Formula	Case	Method	Result
transition state of the gas-phase oxidative addition Cu(acac) + NH3 → CuH(acac)(NH2)	triplet path; acac: acetylacetonate	ωB97X-D3(BJ)	breaking N–H bond length 1.38 angstrom; Mayer bond order of the breaking N–H bond 0.18; r(Cu–N) for the bond being formed 1.93 angstrom; Mayer bond order (MBO) of the Cu–N bond being formed 0.52; r(Cu–H) for the bond being formed 1.97 angstrom; Mayer bond order (MBO) of the Cu–H bond being formed 0.65
vapor-phase conversion of SiH₃N(CH₃)₂ and NH₂ into SiH₃N(CH₂)(CH₃) and NH₃ by an abstraction mechanism	-	ωB97X-D3(BJ)	new N–H bond length in the second product 1.01 angstrom; N-H Mayer BO (bond formed, product 2) 1.00; q_Hirshfeld(N) in product 2 -0.33 e